Computed values

CdGaPS (space group P3m1, No. 156) / r2SCAN / formation energy: -0.62 eV/atom
Ba3Lu4O9 (space group R3, No. 146) / Boltzmann equation in r²SCAN / share of the lattice thermal conductivity that is tunnelling between modes at 300 K by the Boltzmann equation in r2SCAN: 33.68 % / ratio of the best direction's lattice thermal conductivity to the worst's at 300 K by the Boltzmann equation in r2SCAN: 1.10 / lattice thermal conductivity in its worst direction at 300 K by the Boltzmann equation in r2SCAN: 1.48 W/(m K) / mean width of the phonons, as a share of their frequency, in r2SCAN at 300 K: 5.9 % / mean lattice thermal conductivity at 300 K by the Boltzmann equation in r2SCAN: 1.53 W/(m K)
Ag2MgSiSeS3 (space group Cm, No. 8) / Boltzmann equation in r²SCAN / share of the lattice thermal conductivity that is tunnelling between modes in r2SCAN at 300 K: 19.14 % / ratio of the best direction's lattice thermal conductivity to the worst's at 300 K by the Boltzmann equation in r2SCAN: 1.68 / lattice thermal conductivity in its worst direction at 300 K by the Boltzmann equation in r2SCAN: 0.68 W/(m K) / mean width of the phonons, as a share of their frequency, in r2SCAN at 300 K: 5.4 % / mean lattice thermal conductivity at 300 K by the Boltzmann equation in r2SCAN: 0.88 W/(m K)
GaGeI (space group Cmcm, No. 63) / r²SCAN+rVV10 / volume: 29.9 Å³/atom
CrFe14Si (space group Cmmm, No. 65) / r2SCAN / formation energy: -0.03 eV/atom
KCa2Nb3O10 (space group P21/m) / MPB, on r²SCAN with the gap of HSE06 / shortest wavelength at which a waveguide's dispersion is anomalous: 633 nm
SrMnS2 (space group Pnma, No. 62) / r²SCAN+rVV10 / density: 3.75 g/cm³ / energy above competing phases: 13 meV/atom / cohesive energy: 4.66 eV/atom
SrBi3Fe3TiO12 (space group R3) / Boltzmann equation in the hybrid HSE06 (remark: without scattering by spins) / ratio of the best direction's lattice thermal conductivity to the worst's at 300 K by the Boltzmann equation in HSE06: 1.07 / lattice thermal conductivity in its worst direction at 300 K by the Boltzmann equation in HSE06: 1.98 W/(m K) / mean lattice thermal conductivity in HSE06 at 300 K: 2.03 W/(m K)